Simulation summary

1. largely disordered La in contact with HfO2: r2SCAN meta-GGA (remark: a learned potential made the glass) work function of the separated electrode 2.757 eV, W_sep (unrelaxed) 3.425 J m⁻²
2. crystalline Ti3WN4 in contact with ZrO2: r2SCAN meta-GGA (remark: a learned potential made the glass) work function of the separated electrode 2.952 eV, W_sep (unrelaxed) 1.898 J m⁻²
3. crystalline HfMoN2 on amorphous HfO2 with 2 O/nm² between them: r2SCAN meta-GGA (remark: a learned potential made the glass) work function of the separated electrode 5.221 eV, W_sep (unrelaxed) 4.193 J m⁻²
4. crystalline HfNbC2 in contact with ZrO2, with 2 interfacial O atoms per nm²: r2SCAN meta-GGA (remark: a learned potential made the glass) work function of the separated electrode 5.440 eV, W_sep (unrelaxed) 4.037 J m⁻²
5. Zn3Bi on amorphous ZrO2: r2SCAN meta-GGA (remark: a learned potential made the glass) work function of the separated electrode 4.133 eV, W_sep (unrelaxed) 0.591 J m⁻²
6. crystalline AlRu in contact with ZrO2, with 2 interfacial O atoms per nm²: r2SCAN meta-GGA (remark: a learned potential made the glass) work function of the separated electrode 4.892 eV, W_sep (unrelaxed) 2.829 J m⁻²
7. largely disordered NiY in contact with Al2O3, with 2 interfacial O atoms per nm²: r2SCAN meta-GGA (remark: a learned potential made the glass) work function of the separated electrode 2.904 eV, W_sep (unrelaxed) 3.721 J m⁻²
8. crystalline MgTa in contact with ZrO2, with 2 interfacial O atoms per nm²: r2SCAN meta-GGA (remark: a learned potential made the glass) work function of the separated electrode 3.772 eV, W_sep (unrelaxed) 3.545 J m⁻²
9. largely disordered BaMg in contact with Al2O3, with 2 interfacial O atoms per nm²: r2SCAN meta-GGA (remark: a learned potential made the glass) work function of the separated electrode 2.613 eV, W_sep (unrelaxed) 2.272 J m⁻²
10. largely disordered CdLa in contact with ZrO2: r2SCAN meta-GGA (remark: a learned potential made the glass) work function of the separated electrode 2.685 eV, W_sep (unrelaxed) 3.659 J m⁻²
11. Ag3Os in contact with HfO2: r2SCAN meta-GGA (remark: a learned potential made the glass) work function of the separated electrode 4.150 eV, W_sep (unrelaxed) 0.558 J m⁻²
12. crystalline Zr3Tl on amorphous ZrO2: r2SCAN meta-GGA (remark: a learned potential made the glass) work function of the separated electrode 3.555 eV, W_sep (unrelaxed) 4.181 J m⁻²